1. ordered Sc2Hf0.5Zr0.5O5 in Pm, neutral V_O (next to 2 Sc and 1 Zr), 32-atom host supercell, chemical potentials taken from the elemental phases: SevenNet-0 (machine-learned potential) formation energy 6.6 eV